Calculated properties

a free-standing (011) film of 8 cation layers cut from polar orthorhombic (Pca21) Hf0.5Zr0.5O2, polar axis c, Hf and Zr in alternate planes, with 3 HCl taken up on each face per 37 Å² cell by one-shot HSE06 on r2SCAN+rVV10 orbitals and geometries (remark: this method missed its lab check; it may have no barrier to the lower form; some molecules are loosely bound and turn easily; sensitive to the arrangement of H; only metastable; the k-mesh can miss a band edge) -> bulk-based ionization potential (IP) of the positive polar face 8.52 eV, bulk-referenced IP on the negative side of the polarization 10.72 eV
MoSe2 (4 ML, layer sequence AbA BcB CbC BcB), sites lettered from the bottom, anions in capitals by r2SCAN+rVV10 (remark: not checked against measurements) -> proportion of the conduction-band-edge state localised in layer 1 from the bottom 15 %, proportion of the conduction-band-edge state localised in layer 2 from the bottom 34 %, proportion of the conduction-band-edge state localised in layer 3 from the bottom 37 %, proportion of the conduction-band-edge state localised in layer 4 from the bottom 14 %
gas-phase reaction SiMe3(NC4H8) + NH3 → SiMe2(NH2)(NC4H8) + CH4, NC4H8: pyrrolidino by ωB97M-V//PBE0-D3(BJ) (remark: not checked against measurements; the barrier from the reactants' complex may be much higher) -> one-step activation enthalpy at 298 K relative to the separated reactants 205.4 kJ mol⁻¹, one-step Gibbs free energy barrier at 298 K and 1 bar relative to the separated reactants 253 kJ mol⁻¹, one-step Gibbs free energy barrier at 500 K and 1 bar relative to the separated reactants 286 kJ mol⁻¹, one-step Gibbs free energy barrier at 700 K and 1 bar relative to the separated reactants 318 kJ mol⁻¹
a-InGaZnO (In:Ga:Zn = 1:3:6), Zn atom (bonded to 4 O; to 5 O without the defect; 3.78 Å from the defect) at an O vacancy holding one H (charge -1; as H on metal; the missing O was bonded to 2 Ga and 2 Zn; nearest metals Ga at 1.3 Å, Zn at 1.8 Å, Zn at 2.0 Å, Zn at 3.1 Å and Ga at 3.6 Å) by HSE06 on r2SCAN geometries (remark: such values missed their lab check; a learned potential made the glass; metals trap two of the electrons, and in HSE06 such forms are almost never as stable as charge +1; includes a lasting rearrangement of the glass) -> ⁶⁷Zn NMR quadrupolar coupling parameter C_Q -13.7 MHz
the aqueous equilibrium [Co(H2O)6]²⁺ + C4H4O5²⁻ ⇌ [Co(C4H4O5)(H2O)3] + 3 H2O, ligand, in any protonation state: L-malate by PBE0-D3(BJ)/SMD//B3LYP-D4 with 12 explicit outer waters (remark: the same calculation in ωB97M-V/SMD missed its lab check; the method's mean absolute error on like measurements is 2.2 log units) -> common logarithm of the equilibrium binding constant at 25 °C 8.7
CoCl2 + HI → CoClI + HCl (gas-phase protonolysis) by CCSD(T)//ωB97X-D3(BJ) (remark: the same calculation in ωB97M-V missed its lab check on transition metals' reaction enthalpies) -> H(products) − H(reactants) at 298 K -15.8 kJ mol⁻¹
Si–O bond cleavage in SiF3-OSiH3 (SiO2 cluster model) by two HF molecules in aqueous solution, 3 further explicit waters, etchant at 1 mol/L, its parts already together, associative path by LC-ωPBE-D3(BJ)/SMD//B3LYP-D4 (remark: this method missed its lab check; the change with temperature is unreliable) -> log10 of the Eyring rate constant per bond (s⁻¹) at 80 °C and 1 M preassociated etchant 6.5
gas-phase dissociative electron attachment e⁻ + HfCl3(NMe2) → HfCl2(NMe2) + Cl⁻ by PBE0-D3(BJ)//ωB97X-D3(BJ) (remark: not checked against measurements) -> thermodynamic threshold energy at 0 K 1.72 eV
gas-phase ion-pair formation e⁻ + HfCp2H2 → HfCpH2⁺ + Cp⁻ + e⁻ by B2GP-PLYP-D3(BJ)//ωB97X-D3(BJ) (remark: not checked against measurements) -> thermodynamic threshold energy at 0 K 9.57 eV
an isolated pair of neutral C and Sn atoms, lowest electronic state found by scalar-relativistic r2SCAN -> HOMO eigenvalue at an interatomic distance of 0.45 Å -7.27 eV, HOMO eigenvalue at an interatomic distance of 0.5 Å -7.02 eV, HOMO eigenvalue at an interatomic distance of 0.6 Å -6.99 eV, HOMO eigenvalue at an interatomic distance of 0.7 Å -7.13 eV, HOMO eigenvalue at an interatomic distance of 0.8 Å -7.31 eV, HOMO eigenvalue at an interatomic distance of 0.9 Å -7.45 eV
stack of MoS2, WS2 and WS2 (bottom to top) in AbA CaC BcB stacking, sites lettered from the bottom, anions in capitals, strained to a common lattice by HSE06-D3(BJ) on r2SCAN+rVV10 geometries (remark: not checked against measurements) -> dipole potential step (upper vacuum relative to lower vacuum) 122.2 mV, out-of-plane polarization P_2D (positive upward) 1.082 pC/m
gas-phase dissociation LuMe2⁻ → LuMe + CH3⁻ by ωB97M-V//ωB97X-D3(BJ) (remark: not checked against measurements) -> ΔE of dissociation at 0 K 2.97 eV
3C-SiC (F-43m), Cr on C's site by DD-RSH-CAM (remark: this method missed its lab check on levels) -> zero-phonon energy for electron capture at a centre of charge +2 1.47 eV, Franck-Condon shift dFC for capture of an electron by a center of charge +2 0.38 eV, average vibrational quantum for electron capture by a centre of charge +2 71 meV, Huang–Rhys factor (lower bound) for electron capture in the +2 charge state 5.3, classical electron capture barrier for charge state +2 0.79 eV, emission peak energy for radiative electron capture in charge state +2 1.10 eV
Si(100)-(2×1), with one OH and one H on each dimer, and every OH on the same side of the row, reaction O-[C3H9Si]* + Ru(EtCp)2 → O-Ru(EtCp)* + [C3H9Si]EtCp (Ru(EtCp)2 = bis(ethylcyclopentadienyl)ruthenium) at a full inhibitor layer of (dimethylamino)trimethylsilane (bound by SiMe3(NMe2) + H* → SiC3H9* + C2H7N; 3.4 per nm²), 1.18 nm² cell by optB88-vdW//r2SCAN+rVV10 (remark: not checked against measurements; crowded by its periodic images; from a constrained structure, not a true saddle) -> activation energy from the adsorbed state 6.69 eV
BH overlayer on Mo(110), 1.12 nm² cell by optB88-vdW//rev-vdW-DF2 -> average formation energy per adsorbate with respect to BH3 and H2 gases, 22.3 adsorbates/nm² -1.34 eV
the gas-phase dissociation CH2FCH=CH2 → CHFCHCH2 + H, parent molecule: 3-fluoropropene by r2SCAN-D4//ωB97X-D3(BJ) (remark: not checked against measurements) -> BDE at 0 K 3.23 eV
Be + N system (two neutral atoms in free space), lowest electronic state found, relative to the separate atoms by scalar-relativistic LDA (remark: not checked against measurements) -> interaction potential at an internuclear distance of 0.6 Å 52.40 eV, interaction potential at an internuclear distance of 0.7 Å 33.26 eV, interaction potential at an internuclear distance of 0.8 Å 19.26 eV, interaction potential at an internuclear distance of 0.9 Å 9.688 eV, interaction potential at an internuclear distance of 1 Å 3.808 eV, interaction potential at an internuclear distance of 1.1 Å 0.479 eV
amorphous HfO2, reaction Hf-O + NH3 → Hf-NH2 + H-O of one molecule with one Hf-O bond, at one 2.2 Å bond picked as typical, with the attacked Hf bonded to 6 O, and the leaving O to 4 Hf at angles of 99°, 102° and 105° to the bond, in the product by r2SCAN+rVV10 (remark: a learned potential made the glass; other bonds change too; the attacked bond doesn't fully break) -> net Bader charge of the hafnium atom under attack 2.64 e, q_Bader(leaving O) -1.36 e, Bader charge of the nitrogen from the molecule -1.45 e, Bader charge on the transferred H atom 0.65 e
gas-phase dissociative ionization e⁻ + GaEtCl → GaCl⁺ + C2H5 + 2 e⁻ by PBE0-D3(BJ)//ωB97X-D3(BJ) (remark: not checked against measurements) -> thermodynamic threshold energy at 0 K 10.53 eV
Ge-doped rutile TiO2 (1 Ge replacing Ti in 8 formula units), (101) film clamped to the lattice of SnO2, space group P1, the ideal rutile cell's axes, single domain at 0 K and fixed strain by PBEsol (remark: the same calculation in r2SCAN+rVV10 missed its lab check; the cell is polar, so this may be a frozen ferroelectric's response; undoped rutile TiO2 comes out much too soft) -> lowest principal value of the static dielectric constant κ 40.3, middle principal value of the diagonalised static permittivity tensor 49.0, highest principal value of the static permittivity tensor 78.5
gas-phase reaction Zn(iPr-amd)(C2H5) → Zn(C2H5) + iPr-amd, iPr-amd: N,N'-diisopropylacetamidinate by RPBE//PBE0-D3(BJ) (remark: not checked against measurements) -> 298 K enthalpy of reaction 279.3 kJ mol⁻¹
gaseous Ir(C5Me5)(cod), cod: 1,5-cyclooctadiene by ωB97M-V//PBE0-D3(BJ) -> ground-state spin multiplicity (2S+1) 1
SiO2(101) (α-cristobalite, 4.9 single SiOH/nm²), reaction O-[C3H9Si]* + MoO2Cl2 → O-MoOCl2(O[C3H9Si])* at a full inhibitor layer of (dimethylamino)trimethylsilane (bound by SiMe3(NMe2) + H* → SiC3H9* + C2H7N; 2.5 per nm²), 1.63 nm² cell, gas at 10 Pa by transition-state theory on HSE06-D3(BJ)//r2SCAN+rVV10 (remark: not checked against measurements; with estimated vibrations) -> log10 of the first-order rate constant for reaction of the adsorbed species, in s⁻¹, at 400 °C -3.7
Rh-on-Rh(111) thermal ALD (Rh(hfac)(CO)2 → H2), doses: 10 Pa for 2 s then 100 Pa for 10 s, with 5 s purges, hfac: hexafluoroacetylacetonate by a mean-field microkinetic model on r2SCAN+rVV10//rev-vdW-DF2 (worse than guessing on published processes) (remark: this model missed its lab check; the model has no sink for the precursor's carbon, so any that stays limits growth; the slab's lower magnetic state isn't used; no growth of Rh, with solid C favoured; that may be false, as this functional puts deposition too far uphill) -> net Rh loading per cycle at T = 100 °C 0.00 atoms/nm²